Simulation summary

a-HfO2/a-In3GaZn2O8 stack, O vacancy with added 2 H (charge +4; at the interface; nearest its centre are O at 1.6 Å, In at 1.7 Å and O at 2.3 Å) in a stack
functional: PBEsol on HSE06 geometries
remark: atoms' shifts narrowly missed their lab check; one small model of the interface; includes a wider rearrangement of the stack; the passivant doesn't stay bonded at the defect
initial-state In 3d binding-energy shift caused by the defect (one atom 5.4 Å from the defect's centre): 0.28 eV

a-HfO2/a-InGaZnO4 stack, O vacancy (charge 0; 1.9 Å into the amorphous HfO2 from the interface; nearest its centre are O at 1.0 Å, Hf at 2.3 Å and Hf at 2.3 Å) in a stack
functional: PBEsol on HSE06 geometries
remark: atoms' shifts narrowly missed their lab check; one small model of the interface; includes a wider rearrangement of the stack; atoms move off their sites; the carrier is trapped on other atoms nearby
initial-state In 3d binding-energy shift caused by the defect (one atom 2.8 Å from the defect's centre): -0.46 eV
initial-state O 1s binding-energy shift caused by the defect (one atom 2.9 Å from the defect's centre): -0.09 eV
initial-state O 1s binding-energy shift caused by the defect (one atom 3.0 Å from the defect's centre): 0.03 eV
initial-state O 1s binding-energy shift caused by the defect (one atom 3.1 Å from the defect's centre): -0.16 eV
initial-state O 1s binding-energy shift caused by the defect (one atom 3.2 Å from the defect's centre): 0.11 eV
initial-state O 1s binding-energy shift caused by the defect (one atom 3.3 Å from the defect's centre): -0.02 eV